First-principles data

the reaction 3 MoO2F2(g) + 4 CH3CH2OH(g) → Mo(s) + 2 MoOF3(g) + 8 CO(g) + 12 H2(g) by ωB97M-V with measured sublimation enthalpies (remark: this method missed its lab check) => reaction enthalpy at 298 K 10.11 eV
the reaction Ru(Me-amd)2(CO)2(g) + SiH4(g) → Ru(s) + SiH3N(C(CH3)(NCH3))(CH3)(g) + CH3NHCHCH2(g) + CH2NH(g) + 2 CO(g), Me-amd: N,N'-dimethylacetamidinate by ωB97M-V with measured sublimation enthalpies (remark: this method missed its lab check) => reaction enthalpy at 298 K 1.19 eV